First-principles data

r2SCAN meta-GGA predicts that CoPt2 (space group #71) has a volume of 14.1 Å³ per atom.
GGA-PBEsol gives PdCu4Sn (space group F-43m) a volume of 13.4 Å³ per atom.
GGA-PBEsol predicts that Ga3AlP2As2 (space group #160) has a volume of 21.4 Å³ per atom.
r2SCAN meta-GGA predicts that BaRh3B2 (space group P6/mmm) (+2% biaxial strain in the (0001) plane) has a volume of 14.5 Å³ per atom.
BEEF-vdW predicts that La2TeS (space group P63/mmc) has a volume of 30.1 Å³ per atom.
HSE06 hybrid DFT gives Sr4GeS5 (space group #79) (under 2 GPa) a volume of 25.5 Å³ per atom.
BEEF-vdW gives ScCuSi (space group #63) a volume of 16.1 Å³ per atom.
HSE06 hybrid DFT predicts that Nb6C2ON3 (space group #8) has a volume of 11.5 Å³ per atom.